First-principles data

compound; space group; method; energy of formation [eV/atom]
ordered Hf₀.₂Ti₀.₈N; I4/m, #87; PBE; -1.73